Simulation summary

With revTPSS, we obtain for AlB5N6 (P3m1) (+2.25% biaxial strain in the (0001) plane) a computed band gap Eg of 3.78 eV.

With HSE06 hybrid DFT, we obtain for VCr3CN (Imm2) a computed band gap Eg of 0.00 eV.

Calculations on CsTaN2 (Fd-3m) (on the lattice of CsVN2) with DFT (PBEsol) yield a computed band gap Eg of 2.75 eV.

Calculations on AlGa2InAs4 (Pmm2) with HSE06 hybrid DFT yield a computed band gap Eg of 1.33 eV.

With HSE06 hybrid DFT, we obtain for ZnNb2Ti3 (Cmmm) (on the lattice of Ti3Mo2Zn) a computed band gap Eg of 0.00 eV.

With DD-RSH-CAM+SOC, we obtain for NbGaBa2O6 (I4/mmm) (on the lattice of Sr2GaNbO6) a computed band gap Eg of 6.23 eV.

Calculations on BiZn3Sr3As2H3 (R3) (at 2.5 GPa) with PBEsol+U yield a computed band gap Eg of 1.06 eV.

Calculations on K3O4F (I4/mmm) with HSE06 hybrid DFT yield a computed band gap Eg of 0.00 eV.